First-principles data

According to SevenNet-0 (machine-learned potential), Li2AgAuO2 (Fmmm) has a heat of formation of -1.03 eV per atom.
According to PET-OMat-S+D3(BJ) (machine-learned potential), Hf₃S₉SeZr₂ (Cm, No. 8) has a heat of formation of -1.66 eV per atom.
At the DFT-LDA level, TiP-type AsZr (remark: doubtful: it includes the strain energy of another functional's geometry) shows a heat of formation of -1.28 eV per atom.
According to DFT (PBEsol), ThCr2Si2-type BaRu2As2 (I4/mmm) has a heat of formation of -0.67 eV per atom.